Simulation summary

We ran PET-OMAD-S (machine-learned potential) on rhombohedral ZnK4As2 (space group R-3m) and found that its Voigt–Reuss–Hill shear modulus is 6.31 GPa, its Hill-averaged Young's modulus is 16.67 GPa, its c11 is 27.39 GPa, its c12 is 9.34 GPa, its c13 is 7.18 GPa and its c33 is 37.51 GPa.